First-principles data

With r2SCAN+rVV10, we obtain for the band of the O-H stretch of OH bonded to Al and Hf (one mode per cell) at the reacting site after the step Hf-O-H* + AlMe3 → Hf-O-AlMe2* + CH4 (earlier: HfCl4 binds at O-H and loses Cl as HCl, then H2O replaces the grafted group's Cl with OH, releasing HCl (three times)) on hydroxylated (101) face of α-cristobalite SiO2 with 4.9 OH nm⁻² present as single silanols (simulation cell of 1.6 nm²) (remark: not checked against measurements; the product may have lower forms) an infrared intensity (per cell, field normal to the surface) of 26 km/mol.